First-principles data

Crystal  Theory  Remark  Sn interstitial(cy) migration barrier along [1-30] [eV]
intergranular diffusion of Sn along the Σ5 (310)[001] symmetrical tilt boundary in fcc Rh  RPBE  the same calculation in r2SCAN missed its lab check; may depend on the cell's width  0.89